First-principles data

We ran PBEsol on a (11-20) slab of potassium hexafluorobromate(V) in R-3 (slab thickness = 7.6 Å) and found that its γ_surf is 0.04 J m⁻².

When the (100) surface of GeC3 in Imm2 (7.1 Å film) is calculated with PBE (remark: doubtful: it includes the strain energy of another functional's geometry), the γ_surf is 0.54 J m⁻².

We ran MACE-MPA-0 (machine-learned potential) on the Au2AgSn (11-20) surface in P-6m2 (slab thickness = 6.2 Å) and found that its γ_surf is 0.50 J m⁻².

When the (010) surface of PtPdSi2 in P21/m (5.3 Å film) is calculated with vdW-DF-cx (remark: doubtful: it includes the strain energy of another functional's geometry), the γ_surf is 1.91 J m⁻².

We ran PET-OMat-S (machine-learned potential) on the ZrTaIr2Si2 (100) surface in Pmn2_1 (slab thickness = 3.9 Å) and found that its γ_surf is 2.24 J m⁻².

When the Au3AgIn (11-20) surface in P3m1 (slab thickness = 4.6 Å) is calculated with PBE, the γ_surf is 0.64 J m⁻².

When the ZrTiN2 (110) surface in P4/mmm (slab thickness = 8.9 Å) is calculated with PBE, the γ_surf is 1.23 J m⁻².

When the GST-124 (10-11) surface in R-3m (slab thickness = 3.7 Å) is calculated with PBEsol, the γ_surf is 0.44 J m⁻².

We ran PBE on the (11-20) surface of w-BN in P63mc (3.8 Å film) (remark: doubtful: it includes the strain energy of another functional's geometry) and found that its γ_surf is 2.69 J m⁻².

When the chromium(III) tantalate (110) surface in I4_1md (slab thickness = 4.7 Å) is calculated with PBEsol, the γ_surf is 1.28 J m⁻².

We ran PBEsol+D3(BJ) on the (100) surface of SnSiO4 in Pmn21 (5.9 Å film) (remark: doubtful: it includes the strain energy of another functional's geometry) and found that its γ_surf is 1.42 J m⁻².

We ran EAM (force field) on the (10-10) surface of hcp Al in P63/mmc (4.9 Å film) and found that its γ_surf is 0.66 J m⁻². In the lab, Al (Fm-3m) shows a mean surface energy of 1.08 J/m² (polycrystal).

When the (010) surface of AgAlSSe in Cc (8.2 Å film) is calculated with r²SCAN (remark: doubtful: it includes the strain energy of another functional's geometry), the γ_surf is 0.47 J m⁻².

We ran PBEsol on the nickel (001) surface (slab thickness = 5.2 Å) and found that its γ_surf is 2.63 J m⁻². In experiments on Ni (Fm-3m), the mean surface energy is 2.28 J/m².

We ran PBE on the GaAl2 (001) surface in Immm (slab thickness = 4.3 Å) and found that its γ_surf is 0.91 J m⁻².

When the PtNiSi2 (110) surface in P4mm (slab thickness = 4.6 Å) is calculated with r²SCAN (remark: doubtful: the cells may differ in a second way, such as a distortion that only some of them made, so their differences needn't come from the stated change), the γ_surf is 0.80 J m⁻².